First-principles data

[PBEsol+D3(BJ)] Li2AuSn (F-43m, No. 216), +2.4% biaxial strain parallel to (111), zero out-of-plane strain: computed band gap = 0.00 eV